{"compound": "pristine monoclinic HfO₂(1̄11)", "system": "C atom (in C6H18HfN3; bonded to 3 H and N; one of 6 alike) of the adsorbed product of the step Hf(NMe2)4 → Hf(NMe2)3* + NMe2*, adsorption density 0.76 nm⁻²", "method": "PBEsol ΔSCF on r2SCAN+rVV10 geometries", "remark": "not checked against measurements; the product may have lower forms", "core-level C 1s binding-energy shift relative to C bonded to 3 H and N in gaseous Hf(NMe2)4, a mean over 8 such atoms [eV]": 0.08}